{"compound": "orthorhombic AlBN₂", "space_group": "Pmm2, orthorhombic", "method": "PBE0", "calculated band gap Eg [eV]": 4.37}
{"compound": "monoclinic YScAl₄N₆", "space_group": "Cm, monoclinic", "system": "at the lattice parameters of YScGa₄N₆", "method": "LDA", "calculated band gap Eg [eV]": 2.50}